Computed values

Crystal  System  Method  Remark  Result
hydroxylated anatase TiO₂(001) surface (4.7 terminal OH/nm²)  F atom (bonded to Ti of the surface; one of 2 alike) of reacted NF3 (split into NO (with O from the slab, with no bond to the surface) and 3 × F (on Ti)), 0.78 nm⁻² coverage  r2SCAN on r2SCAN+rVV10 geometries  the real surface's full reconstruction is left out; other products may be lower  Bader charge on F in the ground state -0.65 e; final-state partial charge on F from Bader analysis, including the charge of the core hole 0.02 e; change in adsorbate Bader electron population from the ground state to the core-hole state (overestimates electron transfer) 0.34; highest minus lowest initial-state F 1s core-level shift (CLS) among like atoms 0.24 eV
clean m-HfO₂(001)  F atom (bonded to 2 Hf of the surface; F-surface Hf 2.06 to 2.16 Å) of reacted ClF3 (split into ClF (on O) and 2 × F (on Hf)), 0.95 nm⁻² coverage  r2SCAN on r2SCAN+rVV10 geometries  the surface is metastable, as it has a lower form; other products may be lower  Bader charge on F in the ground state -0.74 e; final-state partial charge on F from Bader analysis, including the charge of the core hole 0.00 e; change in adsorbate Bader electron population from the ground state to the core-hole state (overestimates electron transfer) 0.16
AlN(0001), with three F for every four top Al atoms  surface F atom (bonded to Al, and to Al of the adsorbate; 0.1 Å below the adsorbate-free surface's top heavy atom; one of 2 alike) beside intact adsorbed AlCl3, coverage 1.00 per nm²  r2SCAN on r2SCAN+rVV10 geometries  the slab has an unscreened polarization field; partly dissociated, with a bond stretched by over 18%; at best metastable, as a reacted form is lower; a bond of the surface opens  Bader charge on F in the ground state -0.89 e; final-state partial charge on F from Bader analysis, including the charge of the core hole -0.08 e
ZnO(10-10) (wurtzite), hydroxylated, with 3.0 terminal OH/nm², 3.0 bridging OH/nm² and 3.0 H₂O/nm²  F atom (in C5HF6O2; bonded to C; one of 6 alike) of reacted hexafluoroacetylacetone (enol) (split into C5HF6O2 (on Zn) and H (on O)), 0.75 nm⁻² coverage  r2SCAN on r2SCAN+rVV10 geometries  other products may be lower  Bader charge on F in the ground state -0.66 e; final-state partial charge on F from Bader analysis, including the charge of the core hole 0.07 e; change in adsorbate Bader electron population from the ground state to the core-hole state (overestimates electron transfer) 0.08; highest minus lowest initial-state F 1s core-level shift (CLS) among like atoms 0.10 eV